r²SCAN+rVV10 run on Pb adatom on free-standing single-layer 1T-PtSe2 with a V_Pt monovacancy, adsorption site on approach from below (remark: the atom pulls one of the sheet's from its place) finished: electrons lost by Pb according to Bader charge analysis = 0.76 e, Hirshfeld moment on Pb = 0.14 μB, total spin magnetic moment = 2 μB, shortest Pb-Pt distance = 2.80 Å
r²SCAN+rVV10 run on single lead atom on free-standing graphene with a divacancy whose 4 rim atoms alternate N, O, N, ..., in its adsorbed configuration finished: electrons lost by Pb according to Bader charge analysis = 1.29 e, Hirshfeld moment on Pb = 0.00 μB, total spin magnetic moment = 0.0 μB, shortest Pb-N distance = 2.32 Å, shortest Pb-O distance = 2.40 Å